formula, symmetry, system, theory, remark, formation energy [eV]
Ta3Nb4VN8, Cm, "neutral Nb vacancy (site 2 of 4), 32-atom cell, from the pure elements", SevenNet-0 (machine-learned potential), -, 2.03
BiSbSeTe2, P1, "neutral Se vacancy (3-fold site), 30-atom cell, from the pure elements", r2SCAN+rVV10, doubtful: it includes the strain energy of another functional's geometry, 1.66